Computed values

Within HSE, Si at the Al position (Si_Al) in Y2CoAl in P4/mmm, No. 123 (1 in 8) is found to have a density of states within about 0.4 eV of the Fermi energy of 0.386 states/eV per atom, an electron spin polarization in an energy window around EF of 18.64 %, a net magnetic moment of the simulation cell (spin only) of 8.063 μ_B and a maximum spin magnetic moment on a single atom of 1.798 μ_B. As at the P position (As_P) (site 1 of 2) in Y5HfP6 in C2/m, No. 12 (1 in 18) was studied in r²SCAN+SOC, where its density of states within about 0.4 eV of the Fermi energy equals 0.172 states/eV per atom. A neutral O interstitial (O_i) in Mo2C in Pnnm, No. 58 (24-atom cell) was studied in GGA-PBEsol (remark: doubtful: the average over energy may be far from the value at the Fermi level itself, and can even change the other way), where its density of states within about 0.4 eV of the Fermi energy equals 0.536 states/eV per atom. Cd at the Ru position (Cd_Ru) in RuSn2 in I4/mcm, No. 140 (1 in 8) was studied in GGA-PBEsol, where its density of states within about 0.4 eV of the Fermi energy equals 0.522 states/eV per atom. ScTi5N6 in C2/m, No. 12 was studied in LDA, where its density of states within about 0.4 eV of the Fermi energy equals 0.388 states/eV per atom. Hf at the Al position (Hf_Al) in NiAl2O4 in I4_1/amd, No. 141 (1 in 8) was studied in HSE, where its density of states within about 0.4 eV of the Fermi energy equals 0.087 states/eV per atom, its electron spin polarization in an energy window around EF equals -100 %, its net magnetic moment of the simulation cell (spin only) equals 7 μ_B and its maximum spin magnetic moment on a single atom equals 1.675 μ_B. Within r²SCAN+D3(BJ)-ATM+SOC, a neutral Ca-on-Pt antisite (site 3 of 4) in Ca2HfPt7P3 in I-4m2 (26-atom cell) is found to have a density of states within about 0.4 eV of the Fermi energy of 0.343 states/eV per atom. NbCoAl in Pnma was studied in HSE, where its density of states within about 0.4 eV of the Fermi energy equals 0.590 states/eV per atom. ZrIrAs in P31m, No. 157 was studied in r²SCAN, where its density of states within about 0.4 eV of the Fermi energy equals 0.557 states/eV per atom. Within LDA, VB3 in R-3m is found to have a density of states within about 0.4 eV of the Fermi energy of 0.218 states/eV per atom. A neutral Al monovacancy (V_Al) (8-fold site) in Ru2CuAl3 in P4/nmm, No. 129 (24-atom cell) was studied in HSE, where its density of states within about 0.4 eV of the Fermi energy equals 0.254 states/eV per atom. Fe at the Ru position (Fe_Ru) in RuPdGa2 in Fm-3m, No. 225 (1 in 8) was studied in r²SCAN+rVV10, where its density of states within about 0.4 eV of the Fermi energy equals 0.392 states/eV per atom, its electron spin polarization in an energy window around EF equals 1.66 %, its net magnetic moment of the simulation cell (spin only) equals 1.418 μ_B and its maximum spin magnetic moment on a single atom equals 2.085 μ_B. Within GGA-PBEsol, La3Pd3PtGa4 in Imm2, No. 44 is found to have a density of states within about 0.4 eV of the Fermi energy of 0.744 states/eV per atom, a G_VRH of 22.02 GPa, an aggregate Young's modulus Y (VRH) of 61.23 GPa, a maximum zone-centre phonon frequency ω_max of the modelled cell of 219.9 cm-1, an enthalpy of mixing ΔH_mix from the Immm end members La3Pd4Ga4 and La3Pt4Ga4 of 7.798 meV/atom and a Poisson's ratio νH in the Hill approximation of 0.390. Ni4CuIn in F-43m, No. 216 was studied in BLYP (remark: not the ground state; doubtful), where its density of states within about 0.4 eV of the Fermi energy equals 0.979 states/eV per atom. Cs2IrClBr5 in I4mm, No. 107 was studied in HSE, where its density of states within about 0.4 eV of the Fermi energy equals 0.046 states/eV per atom, its electron spin polarization in an energy window around EF equals -67.20 % and its maximum spin magnetic moment on a single atom equals 0.674 μ_B. Within r²SCAN+SOC, neutral antisite Mo on the W sublattice (Mo_W) (site 3 of 3) in TaW5Mo4 in P4/mmm, No. 123 (40-atom cell) is found to have a density of states within about 0.4 eV of the Fermi energy of 0.465 states/eV per atom.